Simulation summary

| crystal | symmetry | system | method | remark | result |
|---|---|---|---|---|---|
| amorphous InGaZnO4 of low density (4.75 g/cm³) | - | Zn atom (bonded to 4 O; 3.13 Å from the defect) at an O vacancy holding one H (charge +1; as H on metal; the missing O was bonded to 1 In, 1 Ga and 2 Zn; nearest metals Zn at 1.7 Å, Zn at 1.9 Å, Ga at 2.2 Å, In at 2.5 Å and Zn at 3.1 Å) | LAK on r2SCAN geometries | such values missed their lab check; a learned potential made the glass | ⁶⁷Zn quadrupolar coupling constant C_Q 32.4 MHz |
| adsorbate-free Rh(111) | - | reaction AlMe2* → AlMe* + Me* (further dissociation; following AlMe3 → AlMe2* + Me*; the grafted Al is bonded to three Rh of the surface), 0.99 nm² cell | r2SCAN+rVV10 | r2SCAN+rVV10's magnetism here may be an artefact | R(Al-C) in the transition-state geometry, bond broken 2.52 Å; lower limit of the transition-state imaginary frequency 66 cm^-1 |
| SnO2 (P42/mnm) with Mo on 4.17% of the Sn sites (1.1×10²¹ cm⁻³) | - | periodic array of neutral dopants, at the undoped r2SCAN lattice, no spin-orbit coupling | r2SCAN | not checked against measurements; one dopant per cell can't show mixed charge states; dopant states pin the Fermi level, so the carrier count is an estimate | free-electron count per dopant 0.07 |
| unsupported 10-cation-layer slab model of the rutile (P42/mnm) SnO2 (100) surface | - | bare | LDA on r2SCAN+rVV10 geometries | not checked against measurements | γ_surf (mean of both faces) 1.5 J/m²; formation energy from the bulk rutile polymorph (P42/mnm) 291.4 meV per cation; absolute difference in E_vac between the top and bottom surfaces 0.01 eV |
| amorphous indium gallium oxide (In:Ga = 3:1 in atomic ratio) with interstitial hydrogen | - | mean over sites | r2SCAN | a learned potential made the glass; not checked against measurements; leaves out levels buried in the valence band, so may be too shallow; some of its traps are shallow in r2SCAN, and may ionise in a larger cell | filled Kohn-Sham defect level relative to the conduction band minimum (charge -1, as a hydroxyl beside two trapped electrons) -0.17 eV |
| zinc-blende InAs | F-43m | interstitial Si, charge +2 | HSE06 | - | distance between Si and its 4 nearest As neighbours 2.59 Å; harmonic silicon–arsenic stretch constant for the 4 closest arsenic atoms 1.7 eV/Å²; distance between Si and its 6 nearest In neighbours 3.20 Å; harmonic silicon–indium stretch constant for the 6 closest indium atoms 1.9 eV/Å² |
| Si(110) with H termination away from the reaction site | - | reaction SiH3CH3(g) → SiH3* + CH3* (dissociative adsorption) at two top atoms that surface each other across a trough (bare Si and bare Si), 1.25 nm² cell | RPBE//r2SCAN+rVV10 | r2SCAN+rVV10 missed its lab check on barriers | activation energy from the adsorbed state 0.85 eV; apparent activation energy (TS relative to the separated reactants) 0.96 eV; reverse activation barrier E_a(rev) 2.47 eV; overall reaction barrier, maximum energy rise from any state to a subsequent state 0.96 eV |
| amorphous Si52N56H16 (a model of Si-rich SiN:H at 13 at.% H concentration) | - | reaction Si-Si + H2O → Si-OH + H-Si of one molecule with one Si-Si bond, at one 2.34 Å bond picked as typical, with the attacked Si bonded to 3 N and 1 Si, and the leaving Si to 2 N and 2 Si at angles of 98°, 118° and 121° to the bond | r2SCAN+rVV10 | the glass is a bond-switching model | zero-point energy correction to the pre-reaction complex energy (relative to the free gas and the empty glass) 0.12 eV; zero-point energy correction to the reaction energy (relative to the free gas and the empty glass) 0.08 eV |
| the gas-phase reaction Cd(NEt2)2 → Cd(NHEt)(NEt2) + C2H4 | - | - | ωB97M-V//PBE0-D3(BJ) | not checked against measurements; a lower saddle may have been missed | ΔH^‡(298 K), single step 254.0 kJ mol⁻¹; ΔG^‡ for one step at 298 K, 1 bar 254 kJ mol⁻¹; ΔG^‡ for one step at 500 K, 1 bar 254 kJ mol⁻¹; ΔG^‡ for one step at 700 K, 1 bar 254 kJ mol⁻¹ |
| gas-phase protolysis CuCl + HN(CH3)2 → Cu(N(CH3)2) + HCl | - | - | collision-limit rate theory on CCSD(T)//ωB97X-D3(BJ) | the same calculation in ωB97M-V missed its lab check on rates; no saddle was found, and the real rate may be far lower; the pair may be trapped as a complex | log10 of an upper limit on the rate constant (cm³ molecule⁻¹ s⁻¹) at 100 °C in the high-pressure limit -29.0; log10 of an upper limit on the rate constant (cm³ molecule⁻¹ s⁻¹) at 200 °C in the high-pressure limit -24.9; log10 of an upper limit on the rate constant (cm³ molecule⁻¹ s⁻¹) at 300 °C in the high-pressure limit -22.1; log10 of an upper limit on the rate constant (cm³ molecule⁻¹ s⁻¹) at 400 °C in the high-pressure limit -20.2 |
| α-germanium telluride | - | substitutional Au impurity at the Ge site | DD-RSH-CAM | - | distance between Au and its nearest neighbor Te in the -1 charge state 2.79 Å; Δr(Au) from the lattice site, q = -1 0.30 Å |
| bare (100) face of TiN | - | reaction MoF6 → MoF5* + F* at a full inhibitor layer of aniline (bound by aniline → C6H6N* + ½ H2; 4.5 per nm²), 1.78 nm² cell | rev-vdW-DF2//r2SCAN+rVV10 | not checked against measurements | reaction energy before product desorption, relative to the separated reactants -1.26 eV |
| wurtzite gallium nitride | - | substitutional Li impurity at the Ga site, charge 0, Cs but nearly C3v symmetry | RPBE at r2SCAN's lattice | - | mean separation of the defect's lithium atom from 2 neighbouring nitrogen atoms 1.968 Å |
| Cu on W(110)-supported pseudomorphic bilayer Ag (one adatom) | - | - | PBEsol | the same calculation in r2SCAN+rVV10 missed its lab check on metal adatoms; the added element's arrangement is assumed | adsorption energy referenced to the isolated gas-phase atom (negative if bound) -2.939 eV |
| anatase-phase TiO2/HfO2 superlattice with (001) interfaces | - | 1 and 1 cation planes in turn, stress-free, space group C2 | r2SCAN+rVV10 | not checked against measurements | O contribution to the valence band maximum 0.97; Ti character of the CBM 0.92; O character of the CBM 0.05 |
| pseudomorphic Zr on bare cubic TaN(100) | - | 2 monolayers | r2SCAN+rVV10 | a soft, vacancy-free slab, unlike the real crystal; the slab's layers can slide, which moves energies by 0.2 eV | E_vac − E_F 4.08 eV; d_min between first-ML atoms and substrate N 2.41 Å; average Bader charge of the first-layer atoms 0.84 e; size of the outermost atomic layer's Hirshfeld spin moment, per atom 0.59 Bohr magnetons; surface-layer d-band centre with respect to the Fermi level 1.57 eV |